DFT results

When NbTi3O8 [#21] is calculated with DFT (PBEsol) (remark: doubtful), the D(E) averaged from about 0.4 eV below to about 0.4 eV above EF is 0.351 states/eV per atom. When Mn3NiSb3As5 [#6] is calculated with r2SCAN meta-GGA (remark: not the ground state), the D(E) averaged from about 0.4 eV below to about 0.4 eV above EF is 0.449 states/eV per atom, the spin polarization near the Fermi level is -30.28 % and the highest spin moment of any atom is 2.457 μB. We ran DFT (PBEsol) on Fe3Ni3O8 [#44] (+0.8% uniaxial strain along [001]) (remark: doubtful) and found that its D(E) averaged from about 0.4 eV below to about 0.4 eV above EF is 0.580 states/eV per atom, its spin polarization near the Fermi level is -85.85 %, its highest spin moment of any atom is 3.130 μB, its strain energy is 0.292 meV per atom and its applied uniaxial stress (σ > 0 for tension) is 0.965 GPa. When La4PbSb2 [#122] (+0.8% biaxial strain in the (001) plane) is calculated with DFT (PBE) (remark: doubtful: the average over energy may be far from the value at the Fermi level itself, and can even change the other way), the D(E) averaged from about 0.4 eV below to about 0.4 eV above EF is 0.885 states/eV per atom. When Ba3ZrRu2O9 [#194] (-2.4% biaxial strain in the (0001) plane) is calculated with DFT (PBEsol), the D(E) averaged from about 0.4 eV below to about 0.4 eV above EF is 0.429 states/eV per atom and the mean in-plane stress (negative in compression) is -6.877 GPa. When AlP2N3 [#12] (+0.5% biaxial strain in the (001) plane) is calculated with rev-vdW-DF2 (remark: doubtful), the D(E) averaged from about 0.4 eV below to about 0.4 eV above EF is 0.155 states/eV per atom. We ran GFN1-xTB (tight binding) on ordered Ta0.25Nb0.75SSe [#156] (remark: doubtful: the average over energy may be far from the value at the Fermi level itself, and can even change the other way) and found that its D(E) averaged from about 0.4 eV below to about 0.4 eV above EF is 0.967 states/eV per atom. When AgAuPd2In8 [P422] is calculated with DFT (PBEsol) (remark: doubtful), the D(E) averaged from about 0.4 eV below to about 0.4 eV above EF is 0.374 states/eV per atom. We ran PBE+D3(BJ) on Ta2WReS8 [#25] (+1% biaxial strain in the (010) plane) and found that its D(E) averaged from about 0.4 eV below to about 0.4 eV above EF is 0.215 states/eV per atom, its strain energy is 2.826 meV per atom and its mean in-plane stress (negative in compression) is 2.667 GPa. When ScTi4TaGa8 [#12] is calculated with WC, the D(E) averaged from about 0.4 eV below to about 0.4 eV above EF is 0.682 states/eV per atom. When TiMo2ReS8 [#187] is calculated with rev-vdW-DF2, the D(E) averaged from about 0.4 eV below to about 0.4 eV above EF is 0.307 states/eV per atom. When ordered Nb4NiSn0.5Si0.5 [#89] (+2.25% biaxial strain in the (110) plane, other dimensions held) is calculated with vdW-DF, the D(E) averaged from about 0.4 eV below to about 0.4 eV above EF is 0.944 states/eV per atom.